Simulation summary

Q: What does r2SCAN meta-GGA give for tantalum-site zirconium in Ta2Au [Fmmm, orthorhombic] (12.5% Zr-doped)?
A: The density of states N(E) averaged over approximately EF ± 0.4 eV is 0.713 states/eV per atom.

Task: estimate the HSE06 hybrid DFT result for aluminum-site gallium (14-fold site) in IrCuAl2 [Cmme, orthorhombic] (1 out of 24).
Answer: substitution energy E_sub 0.72 eV

Task: estimate the MS1 result for the (100) face of SrScSn [P4/nmm, tetragonal] (9.5 Å thick film).
Answer: conduction band minimum below the vacuum level 2.87 eV

Task: estimate the r²SCAN+rVV10 result for a neutral missing arsenic atom (site 8 of 8) in ordered Ga0.25Al0.75As [R3m, rhombohedral] (supercell size: 48 atoms, reference: pure elements).
Answer: ΔEf 4.35 eV

Q: What does HSE06 hybrid DFT give for Te substituting for Br in a sheet of Sr2SeBr2 (1 in 14)?
A: The conduction band minimum below the vacuum level is 5.45 eV.

Q: What does BLYP+D3 give for Cs2AuH5 [I4mm, tetragonal]?
A: The theoretical energy gap between occupied and unoccupied states is 1.726 eV.

Task: estimate the PET-MAD-S 1.6+D3(BJ) (machine-learned potential) result for ScBi2SbSe6 [Cm, monoclinic].
Answer: B0 35 GPa

Q: What does r²SCAN+rVV10 give for a neutral As-on-In antisite (site 3 of 4) in In4Al2N5As [Cm] (36-atom cell, from the pure elements)?
A: The ΔEf is 2.02 eV.

Task: estimate the GGA-PBEsol result for Ca2V2O7 [C2/m].
Answer: electron effective mass 1.92 m₀

Q: What does GGA-PBEsol give for neutral titanium on the tin site in Ti2Sn [I4/mmm, tetragonal] (27-atom host supercell, Sn-rich regime)?
A: The ΔEf is 1.64 eV.

Task: estimate the r2SCAN meta-GGA result for cobalt-site manganese in AuCoO2 [P63/mmc, hexagonal] (1 out of 8).
Answer: net spin magnetization integrated over the cell 4 μ_B and largest atomic spin magnetic moment 3.425 μ_B

Q: What does GGA-PBEsol give for the (001) face of SrNiAl2 [Cmcm, orthorhombic] (10.7 Å thick film) (remark: doubtful)?
A: The density of states N(E) averaged over approximately EF ± 0.2 eV is 0.646 states/eV per atom.

Q: What does PET-OMat-S (machine-learned potential) give for Y2NiPdSi [Cm, monoclinic]?
A: The Y2Ni2Si–Y2Pd2Si mixing energy (Immm endmembers as reference) is -1.368 meV/atom.

Q: What does PET-OMat-S (machine-learned potential) give for Mn4ZnGaC2 [P-6m2, hexagonal] (remark: without LO-TO splitting)?
A: The highest-frequency Γ mode without LO–TO splitting is 632 1/cm.

Task: estimate the HSE06 hybrid DFT result for a (100) thin film of Sr2CoPtO6 (approximately 8 Å thick).
Answer: E_vac − EF 5.44 eV

Q: What does HSE06 hybrid DFT give for a neutral In-on-Sb antisite in Pd6InSb [P4/mmm] (32-atom cell, from the pure elements) (remark: doubtful: it includes the strain energy of another functional's geometry)?
A: The ΔEf is 0.08 eV.